DFT results

PBEsol run on PbCdSTe (R3m, rhombohedral) finished: hole mass (harmonic mean over directions) = 0.502 m_e, shear modulus (Hill average) = 9.30 GPa, Young's modulus (Hill average) = 24.89 GPa, elastic constant C11 = 63.74 GPa, elastic constant C12 = 47.70 GPa
M11-L run on Ca2AlAsO6 (Fm-3m, cubic) (remark: doubtful) finished: hole mass (harmonic mean over directions) = 1.028 m_e
r²SCAN run on Pb3MgSnTe5 (R3m) finished: hole mass (harmonic mean over directions) = 0.131 m_e, shear modulus (Hill average) = 24.31 GPa, Young's modulus (Hill average) = 61.58 GPa, elastic constant C11 = 72.35 GPa, elastic constant C12 = 26.41 GPa
LDA run on SnBr2I2 (C2/c, monoclinic) finished: hole mass (harmonic mean over directions) = 1.657 m_e, shear modulus (Hill average) = 5.30 GPa, Young's modulus (Hill average) = 13.57 GPa, Poisson's ratio (Hill average) = 0.281
PBEsol run on CsNaHgO2 (I4mm, tetragonal) finished: hole mass (harmonic mean over directions) = 1.440 m_e
mBEEF run on BaSnTe2 (R-3m, rhombohedral) (remark: doubtful) finished: hole mass (harmonic mean over directions) = 0.386 m_e
PBEsol run on Mg2SeTe (R-3m) finished: hole mass (harmonic mean over directions) = 0.298 m_e, shear modulus (Hill average) = 37.25 GPa, Young's modulus (Hill average) = 91.56 GPa, elastic constant C11 = 105.1 GPa, elastic constant C12 = 31.23 GPa
r²SCAN run on CaCdZn2Se4 (Pmm2, orthorhombic) finished: hole mass (harmonic mean over directions) = 0.835 m_e
PBEsol run on Lu7InO12 (Pm) (remark: doubtful) finished: hole mass (harmonic mean over directions) = 2.184 m_e
r2SCAN+D4 run on In2Al2PSbAs2 (Pm) (remark: doubtful) finished: hole mass (harmonic mean over directions) = 0.185 m_e
r²SCAN run on MgCd2ZnSe4 (P3m1, trigonal) finished: hole mass (harmonic mean over directions) = 0.391 m_e
HSE06 run on Rb4SSe (R-3m, rhombohedral) (remark: doubtful) finished: hole mass (harmonic mean over directions) = 2.763 m_e